DFT results

- Ge (P42/mnm, no. 136): SCAN (remark: doubtful: it includes the strain energy of another functional's geometry) energy relative to the diamond cubic phase 113.2 meV per atom